Computed values

Calculations on atomic Si adsorbed on Al-terminated Al3Ta(110) with rev-vdW-DF2 yield a shortest bond from adsorbate Si to surface Al of 2.46 Å.